Relaxed structures from a DFT study of the reaction Si-O + CH3OH → Si-OCH3 + H-O of one molecule with one Si-O bond in amorphous SiOCN with 11% H (modelled as Si40O40N18C10H14)

They can include metastable forms, forms that only their symmetry keeps from distorting, and reference structures, such as a clean host or a free molecule. Many lattices were held, and may come from another functional. Learned potentials proposed many of the starting structures, and made any amorphous part.

A cell of the film with the gas or its products, at a minimum along the reaction's path (11 C, 18 H, 18 N, 41 O and 40 Si atoms), relaxed in r2SCAN+rVV10:
128
Lattice="11.2097 -0.1051 0.1623 -0.1026 11.5566 -0.0833 0.1609 -0.0828 11.475" pbc="T T T"
Si 4.416 4.398 0.131
H 6.244 1.854 0.16
Si 5.137 7.108 0.163
C 6.14 0.773 0.347
O 10.26 9.105 0.438
Si 0.531 9.878 0.419
O 11.2 1.197 0.49
Si 3.44 9.316 0.462
Si 8.211 7.254 0.581
N 1.826 8.762 0.588
C 6.679 6.209 0.72
Si 7.912 0.371 0.927
Si 4.33 0.618 0.936
H 0.312 3.761 1.014
O 4.481 8.241 1.11
O 8.798 1.722 1.289
O 3.814 10.666 1.314
H 1.661 8.171 1.405
Si 10.386 1.727 1.76
N 0.033 3.293 1.873
N 4.839 4.292 1.875
O 8.841 7.249 2.044
O 0.508 10.461 1.974
O 4.057 1.732 2.156
O 7.781 10.974 2.176
Si 6.14 5.395 2.27
N 7.612 4.683 2.826
Si 4.482 3.066 3.088
O 10.156 5.293 3.145
Si 8.743 5.993 3.058
N 10.48 0.781 3.178
Si 11.175 4.088 3.45
O 5.79 6.52 3.43
Si 10.868 10.751 3.455
O 6.875 8.953 3.555
Si 7.907 10.203 3.592
O 5.938 2.834 3.821
O 8.388 2.113 3.925
O 1.136 5.114 3.915
H 0.771 8.005 3.876
N 9.552 9.664 3.858
Si 7.437 3.423 3.987
Si 6.679 7.55 4.352
Si 9.85 1.677 4.47
H 2.352 3.088 4.48
H 5.067 0.262 4.625
O 10.745 3.025 4.61
C 8.426 6.909 4.566
H 4.394 10.128 4.626
C 3.395 3.349 4.705
O 0.572 10.989 4.704
C 0.276 7.763 4.828
Si 9.68 8.263 4.922
O 7.438 11.079 4.905
H 2.517 11.354 4.922
C 4.465 11.074 5.173
H 3.748 2.463 5.268
Si 0.602 5.966 5.252
N 7.883 4.099 5.49
H 0.761 8.406 5.579
O 3.284 -0.016 5.687
O 5.876 7.854 5.723
N 9.796 0.673 5.848
Si 8.7 5.598 5.771
O 4.104 6.018 5.994
H 5.064 10.911 6.071
Si 3.185 4.67 6.16
N 10.362 5.3 6.176
Si 8.208 0.247 6.288
O 1.74 5.471 6.297
Si 11.288 -0.047 6.369
O 9.165 8.712 6.418
O 7.405 1.628 6.628
O 0.796 1.365 6.823
Si 4.838 7.229 6.801
Si 7.771 3.191 6.938
O 7.94 6.172 7.051
O 0.053 10.485 7.297
O 4.11 8.479 7.538
O 8.25 10.863 7.517
H 3.094 11.314 7.516
O 3.337 3.891 7.622
Si 10.504 4.537 7.714
H 1.578 7.684 7.806
Si 8.62 9.295 7.824
N 9.194 3.436 7.893
N 6.565 3.928 7.917
O 0.559 3.713 7.978
O 5.504 6.406 8.008
Si 6.884 5.606 8.12
Si 0.61 2.113 8.27
O 7.179 8.777 8.424
N 3.147 10.92 8.46
C 1.635 8.36 8.665
Si 3.269 9.243 8.735
Si 0.292 9.618 8.722
O 10.552 5.773 8.803
O 4.772 2.157 8.989
Si 3.318 2.953 8.986
N 2.067 1.764 9.059
C 9.796 8.753 9.18
Si 6.16 2.93 9.253
N 10.416 1.593 9.449
O 7.511 1.98 9.42
Si 9.018 2.667 9.457
C 7.751 6.236 9.559
Si 9.539 6.783 9.556
H 1.49 7.745 9.567
Si 2.497 0.258 9.815
Si 7.031 7.911 9.784
O 5.507 7.759 10.214
C 0.762 10.807 10.191
O 3.728 9.438 10.325
N 6.002 3.951 10.628
Si 10.679 0.388 10.68
C 3.1 3.645 10.737
N 8.81 3.831 10.746
H 2.399 4.491 10.743
H 6.264 0.259 10.807
Si 9.261 9.476 10.835
Si 7.418 4.931 10.851
H 9.663 4.312 11.035
O 3.446 0.702 11.118
N 9.053 11.172 11.052
H 2.604 2.807 11.228
O 9.684 6.567 11.197
N 7.856 8.581 11.209
O 4.18 5.894 11.441

A cell of the film after the reaction (11 C, 18 H, 18 N, 41 O and 40 Si atoms), relaxed in r2SCAN+rVV10:
128
Lattice="11.2097 -0.1051 0.1623 -0.1026 11.5566 -0.0833 0.1609 -0.0828 11.475" pbc="T T T"
H 2.552 2.649 0.07
O 4.104 5.833 0.069
Si 5.194 6.988 0.265
Si 4.667 0.307 0.426
O 0.027 1.239 0.391
Si 4.468 4.257 0.411
O 10.405 8.956 0.462
Si 3.514 9.22 0.475
Si 0.624 9.817 0.455
N 1.905 8.701 0.628
Si 8.316 7.149 0.684
Si 7.995 0.151 0.848
C 6.755 6.145 0.86
H 0.205 3.73 1.136
O 8.771 1.565 1.247
O 4.88 1.677 1.245
O 4.512 8.139 1.176
O 3.918 10.621 1.205
H 1.733 8.08 1.419
Si 10.342 1.636 1.792
H 4.16 1.905 1.895
O 0.539 10.416 2.004
N 11.15 3.115 2.138
O 8.978 7.137 2.133
N 4.819 4.382 2.187
O 7.788 10.891 2.195
Si 6.208 5.385 2.431
H 2.476 0.52 2.971
O 3.351 2.369 3.049
N 7.67 4.622 2.955
N 10.427 0.689 3.217
Si 8.825 5.909 3.174
O 10.252 5.239 3.339
Si 10.876 10.673 3.489
Si 11.202 3.962 3.598
O 5.834 6.475 3.609
O 6.908 8.889 3.601
Si 7.919 10.156 3.631
C 2.749 1.256 3.73
Si 4.397 3.492 3.665
H 0.698 7.811 3.799
N 9.56 9.594 3.895
O 8.345 2.046 3.999
O 5.883 2.915 4.092
Si 7.433 3.38 4.129
O 1.196 4.91 4.139
H 1.854 1.592 4.255
H 3.447 0.8 4.44
Si 9.808 1.57 4.526
Si 6.753 7.525 4.459
O 10.729 2.891 4.726
C 8.465 6.848 4.653
O 0.57 10.901 4.737
C 0.291 7.673 4.811
Si 9.713 8.203 4.971
O 7.436 11.021 4.959
H 2.7 3.143 5.319
C 3.628 3.73 5.392
Si 0.593 5.906 5.355
H 0.871 8.351 5.454
N 7.9 4.039 5.626
N 9.796 0.577 5.915
Si 8.708 5.545 5.873
O 6.02 7.862 5.854
H 4.318 3.076 5.954
N 10.354 5.233 6.254
O 3.906 6.389 6.334
Si 11.19 11.398 6.32
Si 8.209 0.156 6.368
O 9.206 8.65 6.468
O 1.632 5.604 6.56
O 7.423 1.549 6.739
Si 3.143 4.987 6.668
O 0.852 1.211 6.89
Si 4.991 7.37 6.989
Si 7.779 3.117 7.065
O 7.988 6.127 7.172
O 0.029 10.365 7.323
O 8.256 10.758 7.59
H 3.617 11.33 7.648
H 1.716 7.728 7.675
O 4.42 8.679 7.712
Si 10.518 4.454 7.768
O 0.583 3.607 7.896
Si 8.682 9.195 7.894
N 9.205 3.368 8.002
N 6.584 3.874 8.057
O 5.592 6.385 8.105
O 3.274 4.245 8.155
Si 6.941 5.542 8.242
Si 0.631 2.042 8.287
N 3.028 10.861 8.328
O 7.265 8.666 8.54
C 1.748 8.297 8.611
Si 0.359 9.512 8.729
Si 3.331 9.238 8.767
O 10.617 5.635 8.905
N 2.083 1.797 9.123
O 4.745 2.225 9.1
C 9.889 8.605 9.218
Si 3.295 3.024 9.283
Si 6.175 2.902 9.421
H 1.616 7.573 9.427
N 10.458 1.524 9.502
O 7.526 1.931 9.541
Si 9.05 2.595 9.562
Si 9.607 6.654 9.645
Si 2.493 0.214 9.708
C 7.813 6.121 9.689
Si 7.121 7.805 9.903
C 0.846 10.735 10.187
H 6.763 0.057 10.342
O 5.597 7.673 10.34
O 3.799 9.352 10.335
Si 10.781 0.309 10.714
N 6.051 3.846 10.848
O 3.601 0.503 10.855
N 8.875 3.744 10.865
Si 9.407 9.325 10.869
Si 7.47 4.828 11.007
C 3.118 3.476 11.102
H 9.727 4.26 11.087
N 9.235 11.009 11.075
H 2.368 4.273 11.206
O 9.773 6.443 11.286
N 7.99 8.47 11.296
H 6.479 10.24 11.311
C 6.447 11.341 11.296

A cell of the film with the gas or its products, at a minimum along the reaction's path (11 C, 18 H, 18 N, 41 O and 40 Si atoms), relaxed in r2SCAN+rVV10:
128
Lattice="11.8071 -0.0246 -0.1788 -0.0242 11.4162 0.0065 -0.1796 0.0069 11.4107" pbc="T T T"
O 10.744 7.386 -0.154
Si 5.38 6.215 -0.058
O 6.067 7.726 -0.081
Si 10.225 10.124 -0.145
C 0.907 0.806 0.024
C 2.416 3.491 0.03
Si 7.874 4.779 0.325
C 3.491 6.587 0.331
Si 9.18 7.568 0.27
Si 10.942 3.94 0.446
N 1.715 9.364 0.614
C 4.455 9.604 0.633
H 4.024 10.601 0.556
H 7.224 11.218 0.693
O 4.202 1.312 0.757
N 6.276 5.109 1.037
Si 1.444 2.344 1.081
Si 3.124 8.42 1.11
Si 2.809 5.122 1.308
H 5.309 9.627 1.321
Si 0.865 10.682 1.345
H 7.445 1.411 1.419
C 9.357 4.342 1.361
N 11.016 10.04 1.387
C 7.336 0.339 1.637
O 0.108 3.106 1.659
H 9.214 3.406 1.918
N 9.325 7.732 1.963
H 9.218 11.389 1.989
H 9.47 5.145 2.103
H 6.425 0.193 2.221
Si 4.026 1.682 2.321
O 2.467 2.227 2.379
Si 5.566 4.279 2.409
O 4.033 4.802 2.364
H 0.495 5.368 2.398
H 8.473 7.971 2.47
Si 10.635 8.74 2.473
O 8.376 11.258 2.452
O 5.288 2.659 2.57
C 1.54 5.525 2.659
O 2.868 8.09 2.68
O 0.184 7.916 2.81
O 1.441 11.102 2.816
Si 1.589 7.269 3.273
O 3.967 0.455 3.373
H 1.781 4.804 3.451
H 8.563 1.762 3.624
N 6.555 4.461 3.768
O 10.139 9.24 3.933
H 9.453 3.249 4.009
H 6.888 5.404 3.972
Si 2.512 0.056 4.055
C 8.777 2.49 4.424
H 1.827 2.31 4.561
O 10.533 0.284 4.864
O 1.676 7.583 4.876
O 2.729 10.079 4.87
Si 7.227 3.378 4.952
C 1.855 1.402 5.179
Si 10.615 10.118 5.187
H 0.799 1.144 5.323
Si 9.714 1.479 5.644
Si 1.756 9.031 5.619
O 6.185 2.332 5.662
H 9.012 7.59 5.695
O 0.311 9.734 5.733
O 7.677 4.435 6.069
H 0.893 6.344 6.143
N 8.252 7.112 6.171
O 9.651 9.766 6.443
O 10.85 2.257 6.534
O 8.659 0.733 6.646
O 10.129 5.074 6.603
Si 8.581 5.527 6.78
Si 2.5 1.951 6.858
N 0.921 5.698 6.924
N 6.978 9.782 6.918
O 4.061 1.583 7.006
O 2.537 3.576 7.027
Si 5.616 1.977 7.142
O 5.751 7.359 7.106
Si 7.205 8.075 7.135
O 2.254 8.701 7.099
O 3.742 5.905 7.233
Si 8.479 10.633 7.176
Si 2.377 5.096 7.557
Si 11.375 5.18 7.636
O 4.224 10.306 7.736
O 6.232 0.66 7.862
Si 5.802 10.522 8.025
N 1.385 1.344 8.09
Si -0.132 2.173 8.113
O 5.985 3.215 8.118
Si 4.765 6.707 8.228
O 8.16 5.387 8.337
Si 3.043 9.354 8.339
N 0.13 3.771 8.705
O 10.842 6.255 8.761
N 7.739 7.923 8.787
O 8.643 10.521 8.792
O 10.829 1.183 8.933
N 2.265 5.314 9.283
C 3.86 8 9.267
Si 7.477 6.378 9.425
N 1.936 10.225 9.366
C 5.688 5.729 9.55
Si 1.804 0.518 9.605
Si 6.008 3.913 9.57
Si 7.787 9.403 9.636
N 6.123 9.927 9.635
O 3.255 1.23 9.821
Si 1.161 4.269 10.099
Si 2.602 6.836 10.05
N 1.046 7.586 10.079
Si 11.474 6.578 10.221
O 11.223 9.802 10.151
Si 0.945 9.25 10.414
O 4.892 3.171 10.47
O 7.38 3.749 10.488
Si 5.031 8.905 10.518
Si 10.806 1.267 10.553
O 10.318 2.782 10.82
Si 3.632 2.336 10.94
N 8.165 6.272 10.99
O 9.651 0.277 11.102
N -0.01 5.088 11.148
N 8.645 9.161 11.082

A cell of the film with the gas or its products, at a minimum along the reaction's path (11 C, 18 H, 18 N, 41 O and 40 Si atoms), relaxed in r2SCAN+rVV10:
128
Lattice="11.8071 -0.0246 -0.1788 -0.0242 11.4162 0.0065 -0.1796 0.0069 11.4107" pbc="T T T"
Si 5.368 6.173 -0.055
O 6.048 7.688 -0.077
Si 10.202 10.093 -0.13
C 0.895 0.768 0.032
C 2.408 3.453 0.033
Si 7.865 4.73 0.334
C 3.477 6.55 0.333
Si 9.164 7.528 0.27
Si 10.928 3.907 0.456
H 8.442 1.398 0.614
N 1.692 9.321 0.624
C 4.433 9.565 0.634
H 4.004 10.562 0.559
O 4.189 1.272 0.761
N 6.262 5.061 1.036
Si 1.434 2.308 1.087
Si 3.105 8.381 1.112
H 6.677 11.325 1.078
Si 2.799 5.084 1.31
H 5.282 9.582 1.328
O 7.913 1.575 1.409
C 9.36 4.337 1.37
N 10.998 9.997 1.39
Si 0.844 10.642 1.355
O 0.103 3.077 1.663
C 7.377 0.321 1.829
H 9.208 3.422 1.956
N 9.326 7.685 1.962
H 8.152 11.01 2.045
H 9.483 5.174 2.071
Si 4.013 1.633 2.327
O 2.454 2.18 2.384
Si 5.556 4.222 2.406
O 4.021 4.753 2.361
H 0.478 5.363 2.369
H 8.483 7.818 2.516
Si 10.615 8.712 2.481
O 5.267 2.609 2.594
C 1.52 5.502 2.65
O 2.856 8.059 2.685
H 6.815 0.496 2.751
O 1.42 11.062 2.826
O 0.17 7.91 2.878
Si 1.582 7.237 3.287
O 3.95 0.401 3.374
H 1.733 4.772 3.442
H 8.653 1.907 3.545
N 6.537 4.424 3.77
O 10.055 9.241 3.914
H 6.859 5.371 3.969
Si 2.495 0.016 4.06
H 9.48 3.329 4.152
C 8.803 2.514 4.449
H 1.824 2.275 4.565
O 10.504 0.251 4.86
O 1.7 7.529 4.892
O 2.706 10.044 4.884
Si 7.218 3.356 4.958
C 1.844 1.368 5.182
Si 10.583 10.083 5.178
H 0.786 1.118 5.325
Si 1.737 8.986 5.621
Si 9.706 1.453 5.651
O 6.192 2.289 5.663
O 0.274 9.66 5.688
H 9.037 7.572 5.765
O 7.635 4.421 6.082
H 0.88 6.298 6.143
N 8.248 7.084 6.18
O 9.633 9.736 6.446
O 10.85 2.214 6.541
O 8.646 0.703 6.646
O 10.108 5.026 6.607
Si 8.564 5.494 6.79
Si 2.494 1.911 6.861
N 0.905 5.648 6.92
N 6.961 9.747 6.922
O 4.057 1.546 6.996
O 2.531 3.536 7.038
Si 5.61 1.942 7.141
O 5.741 7.318 7.107
Si 7.192 8.04 7.144
O 2.21 8.681 7.113
O 3.724 5.872 7.232
Si 8.461 10.603 7.183
Si 2.364 5.057 7.559
Si 11.36 5.135 7.636
O 4.205 10.269 7.739
O 6.22 0.623 7.867
Si 11.673 2.108 7.94
Si 5.783 10.487 8.031
N 1.38 1.301 8.094
O 5.976 3.179 8.117
Si 4.75 6.669 8.229
O 8.153 5.356 8.348
Si 3.022 9.32 8.347
N 0.12 3.73 8.71
O 10.831 6.215 8.756
N 7.72 7.89 8.797
O 8.623 10.488 8.798
O 10.823 1.148 8.94
N 2.251 5.28 9.284
C 3.844 7.964 9.266
Si 7.46 6.342 9.434
N 1.922 10.189 9.381
Si 1.795 0.481 9.614
Si 6.001 3.875 9.571
C 5.671 5.692 9.551
Si 7.767 9.369 9.646
N 6.103 9.894 9.642
O 3.247 1.192 9.826
Si 1.151 4.232 10.103
Si 2.586 6.801 10.052
N 1.03 7.551 10.08
Si 11.459 6.539 10.218
O 11.202 9.774 10.161
Si 0.922 9.214 10.423
O 4.886 3.129 10.469
O 7.38 3.72 10.476
Si 5.013 8.866 10.52
Si 10.804 1.23 10.559
O 10.295 2.737 10.841
Si 3.626 2.298 10.945
N 8.141 6.237 10.999
O 9.629 0.247 11.087
N -0.024 5.049 11.146
N 8.624 9.128 11.094
O 10.546 7.358 11.247

A cell of the film with the gas or its products, at a minimum along the reaction's path (11 C, 18 H, 18 N, 41 O and 40 Si atoms), relaxed in r2SCAN+rVV10:
128
Lattice="11.8071 -0.0246 -0.1788 -0.0242 11.4162 0.0065 -0.1796 0.0069 11.4107" pbc="T T T"
Si 5.206 6.165 -0.076
C 2.148 3.389 0.032
Si 9.035 7.512 0.239
Si 10.742 4.026 0.313
Si 7.675 4.739 0.304
C 3.327 6.519 0.298
H 3.845 10.553 0.453
N 1.534 9.313 0.568
C 4.287 9.566 0.569
O 4.005 1.219 0.683
N 6.107 5.072 1.036
Si 1.197 2.108 1.079
Si 2.944 8.404 1.06
C 9.194 4.35 1.306
Si 2.634 5.047 1.266
H 5.13 9.62 1.269
N 10.885 9.92 1.324
Si 0.703 10.703 1.345
O 0.032 3.412 1.678
H 9.876 1.691 1.778
O 0.014 1.023 1.93
H 9.081 3.446 1.914
N 9.232 7.632 1.936
H 9.316 5.203 1.99
Si 3.886 1.588 2.256
O 2.321 2.119 2.325
O 3.845 4.678 2.324
H 0.346 5.525 2.281
C 10.616 1.233 2.44
H 11.478 3.222 2.384
Si 5.389 4.189 2.37
Si 10.509 8.689 2.449
O 5.172 2.558 2.46
H 8.393 7.747 2.501
C 1.386 5.548 2.6
O 2.765 8.072 2.641
H 10.218 0.284 2.779
O 1.524 10.764 2.788
O 0.06 7.908 2.918
H 10.806 1.857 3.323
Si 1.501 7.262 3.259
O 3.891 0.4 3.357
H 1.517 4.8 3.393
H 8.291 1.681 3.634
N 6.349 4.372 3.76
O 9.937 9.273 3.868
H 9.197 3.153 4.014
H 6.636 5.324 3.988
Si 2.426 11.344 4.033
C 8.548 2.379 4.446
H 1.715 2.206 4.458
O 1.66 7.504 4.863
O 10.4 0.193 5
Si 7.008 3.308 4.965
O 2.664 10.031 4.973
C 1.717 1.308 5.088
H 0.66 1.043 5.221
Si 10.476 10.009 5.197
Si 1.66 8.946 5.617
Si 9.529 1.402 5.687
O 5.977 2.272 5.682
O 0.172 9.581 5.656
H 8.912 7.524 5.775
O 7.494 4.369 6.062
H 0.801 6.308 6.114
N 8.1 7.036 6.143
O 9.505 9.643 6.445
O 10.66 2.261 6.486
O 9.969 5.009 6.54
O 8.487 0.641 6.672
Si 2.323 1.866 6.781
Si 8.423 5.453 6.76
N 0.787 5.607 6.846
N 6.834 9.7 6.893
O 3.87 1.459 6.961
O 2.392 3.492 6.971
O 5.61 7.265 7.077
Si 7.055 7.996 7.116
O 2.08 8.584 7.109
Si 5.406 1.886 7.154
O 3.602 5.816 7.206
Si 8.337 10.528 7.177
Si 2.234 5.008 7.517
Si 11.23 5.131 7.558
O 4.087 10.193 7.677
O 6.058 0.578 7.847
Si 11.513 2.111 7.873
N 1.197 1.27 7.995
Si 5.65 10.435 7.995
O 5.744 3.113 8.155
Si 4.616 6.629 8.203
O 8.028 5.307 8.325
Si 2.903 9.264 8.311
N -0.032 3.73 8.648
O 10.699 6.248 8.644
N 7.593 7.85 8.767
O 8.496 10.436 8.787
O 10.605 1.196 8.858
N 2.115 5.237 9.247
C 3.723 7.919 9.238
N 1.819 10.17 9.306
Si 7.324 6.305 9.399
Si 1.685 0.465 9.51
C 5.538 5.667 9.532
Si 5.798 3.848 9.588
Si 7.628 9.327 9.63
N 5.971 9.849 9.603
O 3.124 1.238 9.698
Si 2.451 6.769 10.014
N 0.913 7.553 10.002
Si 0.994 4.202 10.053
Si 11.323 6.586 10.103
O 11.055 9.708 10.066
Si 0.803 9.224 10.368
Si 10.735 1.162 10.471
O 4.652 3.201 10.527
O 7.186 3.677 10.493
Si 4.877 8.836 10.487
Si 3.407 2.281 10.904
O 10.307 2.676 10.912
N 11.61 5.064 10.851
N 8.004 6.215 10.969
O 9.563 0.213 11.05
N 8.485 9.107 11.078
C 0.681 0.704 11.168
O 10.401 7.342 11.17
Si 9.915 10.058 11.22
O 5.729 7.674 11.317

A cell of the film after the reaction (11 C, 18 H, 18 N, 41 O and 40 Si atoms), relaxed in r2SCAN+rVV10:
128
Lattice="11.8071 -0.0246 -0.1788 -0.0242 11.4162 0.0065 -0.1796 0.0069 11.4107" pbc="T T T"
Si 5.218 6.165 -0.053
O 5.916 7.667 -0.068
C 2.168 3.387 0.059
Si 7.682 4.733 0.332
C 3.336 6.526 0.322
Si 9.037 7.507 0.268
Si 10.751 4.012 0.361
H 3.858 10.559 0.47
N 1.539 9.322 0.595
C 4.296 9.571 0.589
O 3.999 1.215 0.717
Si 1.188 2.1 1.096
N 6.108 5.069 1.062
Si 2.951 8.417 1.077
C 9.194 4.347 1.333
Si 2.667 5.049 1.274
H 5.139 9.624 1.289
N 10.888 9.911 1.344
Si 0.695 10.718 1.37
O 0.014 3.377 1.724
O -0.002 1.008 1.891
H 9.892 1.699 1.9
H 9.106 3.442 1.944
H 9.318 5.197 2.02
N 9.234 7.631 1.965
H 0.51 4.056 2.235
Si 3.871 1.592 2.286
H 0.338 5.621 2.341
O 2.307 2.129 2.354
Si 5.394 4.193 2.403
O 3.85 4.701 2.368
C 10.667 1.235 2.514
O 5.153 2.567 2.489
H 8.397 7.74 2.534
Si 10.51 8.69 2.472
C 1.395 5.55 2.622
O 2.778 8.075 2.659
O 1.504 10.77 2.823
H 10.292 0.282 2.863
O 0.063 7.899 2.94
H 10.939 1.876 3.35
Si 1.513 7.284 3.281
O 3.877 0.402 3.384
H 1.523 4.861 3.474
H 8.297 1.642 3.67
N 6.361 4.365 3.788
O 9.95 9.27 3.896
H 9.219 3.109 4.011
H 6.646 5.316 4.025
Si 2.416 11.345 4.064
H 1.688 2.197 4.486
C 8.561 2.356 4.464
O 1.675 7.495 4.883
Si 7.028 3.293 4.985
O 2.659 10.026 4.997
O 10.425 0.179 5.056
C 1.712 1.303 5.122
Si 10.483 9.995 5.234
H 0.66 1.029 5.268
Si 1.668 8.936 5.648
Si 9.544 1.395 5.715
O 5.99 2.264 5.704
O 0.174 9.547 5.698
H 8.911 7.514 5.795
O 7.515 4.352 6.084
H 0.8 6.311 6.15
N 8.101 7.026 6.165
O 10.666 2.264 6.518
O 9.504 9.624 6.472
O 9.979 5.013 6.572
O 8.498 0.633 6.698
Si 2.328 1.866 6.807
Si 8.43 5.445 6.785
N 0.792 5.608 6.88
N 6.839 9.694 6.916
O 3.877 1.462 6.982
O 2.396 3.492 6.999
O 5.613 7.26 7.1
Si 7.059 7.989 7.139
O 2.1 8.566 7.133
Si 5.415 1.884 7.175
O 3.607 5.813 7.233
Si 8.343 10.521 7.201
Si 2.239 5.006 7.548
Si 11.236 5.13 7.594
O 4.093 10.19 7.7
O 6.063 0.575 7.87
Si 11.518 2.111 7.904
N 1.204 1.271 8.024
Si 5.657 10.432 8.017
O 5.753 3.112 8.177
Si 4.623 6.624 8.229
O 8.03 5.3 8.349
Si 2.913 9.259 8.335
N -0.025 3.73 8.684
O 10.705 6.244 8.682
N 7.596 7.843 8.789
O 8.502 10.428 8.81
O 10.604 1.203 8.888
N 2.121 5.237 9.277
C 3.732 7.916 9.265
N 1.826 10.164 9.325
Si 7.33 6.299 9.424
Si 1.696 0.462 9.53
Si 5.807 3.841 9.612
C 5.543 5.661 9.558
N 5.978 9.845 9.625
O 3.138 1.23 9.723
Si 7.634 9.32 9.652
Si 2.457 6.77 10.037
N 0.92 7.552 10.037
Si 1.001 4.202 10.088
Si 11.329 6.582 10.14
O 11.057 9.698 10.087
Si 0.808 9.225 10.394
Si 10.746 1.151 10.501
O 7.195 3.674 10.518
Si 4.886 8.836 10.51
O 4.67 3.186 10.554
Si 3.418 2.273 10.93
N 11.619 5.062 10.895
O 10.329 2.657 10.972
N 8.005 6.212 10.995
O 9.569 0.203 11.07
N 8.488 9.098 11.101
C 0.696 0.7 11.172
O 10.406 7.336 11.207
Si 9.917 10.05 11.242

A cell of the film with the gas or its products, at a minimum along the reaction's path (11 C, 18 H, 18 N, 41 O and 40 Si atoms), relaxed in r2SCAN+rVV10:
128
Lattice="11.8071 -0.0246 -0.1788 -0.0242 11.4162 0.0065 -0.1796 0.0069 11.4107" pbc="T T T"
O 10.614 7.426 -0.057
Si 5.255 6.251 0.012
O 5.938 7.764 -0.016
Si 10.072 10.172 -0.049
C 0.765 0.835 0.102
C 2.286 3.523 0.089
Si 7.75 4.809 0.398
C 3.377 6.63 0.391
Si 9.045 7.6 0.354
Si 10.806 3.976 0.52
H 3.876 10.644 0.574
N 1.575 9.398 0.687
C 4.318 9.655 0.677
O 4.059 1.333 0.809
Si 1.321 2.371 1.142
N 6.152 5.141 1.106
Si 2.997 8.473 1.174
Si 2.693 5.163 1.344
C 9.219 4.357 1.428
H 5.173 9.709 1.363
Si 0.721 10.711 1.428
N 10.876 10.069 1.468
O -0.013 3.137 1.707
H 9.078 3.395 1.942
N 9.2 7.754 2.045
H 9.354 5.113 2.211
Si 3.907 1.694 2.377
O 2.348 2.252 2.443
O 3.905 4.784 2.394
Si 5.44 4.284 2.46
H 0.411 5.405 2.511
O 5.192 2.653 2.614
H 8.358 7.89 2.599
Si 10.49 8.787 2.558
C 1.461 5.627 2.672
O 2.754 8.175 2.751
O 1.311 11.129 2.898
O 0.058 8.013 2.954
Si 1.473 7.339 3.327
O 3.845 0.463 3.427
H 1.802 4.991 3.496
H 8.281 1.673 3.721
H 0.687 3.688 3.823
N 6.388 4.483 3.848
H 9.183 3.171 3.971
O 9.928 9.319 3.991
Si 2.402 0.053 4.127
O 10.854 4.805 4.087
H 6.719 5.425 4.053
H 11.146 2.734 4.2
C 11.681 3.677 4.354
C 8.547 2.432 4.473
H 1.901 2.306 4.641
H 10.465 5.052 4.945
O 1.596 7.579 4.944
O 2.611 10.076 4.939
O 10.403 0.317 4.976
Si 7.047 3.383 5.019
H 0.701 1.252 5.317
C 1.786 1.408 5.258
Si 10.474 10.141 5.261
H 0.272 3.745 5.544
Si 9.531 1.493 5.73
O 5.987 2.375 5.748
Si 1.629 9.031 5.68
O 0.169 9.715 5.747
H 8.87 7.614 5.788
O 7.588 4.426 6.115
H 0.733 6.353 6.2
N 8.093 7.131 6.233
O 9.521 9.781 6.525
O 8.473 0.73 6.705
O 10.607 2.289 6.67
O 9.994 5.147 6.689
Si 8.421 5.553 6.853
Si 2.347 1.977 6.955
N 0.772 5.773 7.032
N 6.832 9.798 6.985
O 2.347 3.612 7.077
O 3.905 1.64 7.159
Si 5.465 2.012 7.242
O 5.608 7.372 7.176
Si 7.056 8.097 7.211
O 2.094 8.735 7.176
O 3.605 5.916 7.308
Si 8.336 10.636 7.253
Si 2.228 5.13 7.632
Si 11.234 5.24 7.747
O 4.079 10.334 7.801
O 6.086 0.684 7.934
Si 11.497 2.182 8.029
Si 5.657 10.547 8.093
N 1.212 1.383 8.168
O 5.878 3.251 8.195
Si 4.621 6.729 8.302
O 8.008 5.408 8.404
Si 2.894 9.387 8.409
N -0.029 3.812 8.785
O 10.68 6.303 8.863
N 7.603 7.95 8.858
O 8.503 10.54 8.866
O 10.678 1.201 9.029
C 3.719 8.032 9.329
N 2.119 5.348 9.356
N 1.784 10.258 9.436
Si 7.341 6.407 9.501
Si 5.88 3.944 9.648
C 5.553 5.76 9.624
Si 1.641 0.55 9.682
Si 7.647 9.428 9.717
N 5.984 9.951 9.696
O 3.095 1.262 9.882
Si 2.465 6.874 10.121
Si 1.019 4.302 10.176
N 0.908 7.621 10.157
O 11.072 9.839 10.24
Si 11.338 6.619 10.317
O 4.759 3.19 10.529
Si 0.794 9.287 10.491
Si 10.655 1.299 10.648
O 7.252 3.785 10.559
Si 4.894 8.935 10.578
O 10.187 2.825 10.884
Si 3.493 2.363 10.997
N 8.037 6.305 11.061
O 9.494 0.317 11.185
N -0.142 5.125 11.227
N 8.501 9.191 11.166
